A Zn$_{Ge}$ center in Ge-I (net charge -2 e) was studied in PBEsol, where its distance from Zn to Ge (the 4 nearest Ge) equals 2.38 Å.